Calculated properties

With r2SCAN, we obtain for Pt2Zr2O in P4/mmm a K<sub>0</sub> of 193 GPa.
With SevenNet-l3i5 (machine-learned potential), we obtain for Ga2Al4As5P in P3m1 a K<sub>0</sub> of 66 GPa.
Calculations on Au<sub>5</sub>PtPdFe in Pmm2 with PET-OMat-S (machine-learned potential) (remark: not the ground state) yield a K<sub>0</sub> of 150 GPa.
Calculations on Co<sub>6</sub>MoTa in I4mm with EAM (force field) yield a K<sub>0</sub> of 186 GPa.
With PBEsol, we obtain for CdFe<sub>2</sub>Si in P4/mmm a K<sub>0</sub> of 157 GPa.
With SevenNet-0 (machine-learned potential), we obtain for AuTa<sub>4</sub> in I4/m (remark: doubtful: it relaxed to a cell whose proportions differ from the given one's by over 8%) a K<sub>0</sub> of 173 GPa.
With PET-OMat-S (machine-learned potential), we obtain for Ti4CrMoCo2 in P4/mmm a K<sub>0</sub> of 155 GPa.
Calculations on RbBaAs in P-62m (on the lattice of KBaAs) with r2SCAN yield a K<sub>0</sub> of 33 GPa.
With EAM (force field), we obtain for Ni<sub>6</sub>PtCo in P-6m2 a K<sub>0</sub> of 188 GPa.
With MACE-MPA-0 (machine-learned potential), we obtain for MoIrRh3Ni3 in P-4m2 a K<sub>0</sub> of 252 GPa.
With MACE-MPA-0 (machine-learned potential), we obtain for Ta2MoCo6Al3 in P4/mmm a K<sub>0</sub> of 217 GPa.
Calculations on Ba2TaPt4Si3 in P-4m2 with PET-OMat-S (machine-learned potential) yield a K<sub>0</sub> of 92 GPa.
With PBEsol, we obtain for B4NP2As in Pm a K<sub>0</sub> of 184 GPa.
Calculations on CuYO<sub>3</sub> in Pbcm with MACE-MPA-0 (machine-learned potential) yield a K<sub>0</sub> of 135 GPa.
Calculations on Ga<sub>6</sub>ScMg in P4/mmm with PET-OMat-S (machine-learned potential) yield a K<sub>0</sub> of 57 GPa.
Calculations on La2Cu2Au3 in C2/m with MACE-MPA-0 (machine-learned potential) yield a K<sub>0</sub> of 81 GPa.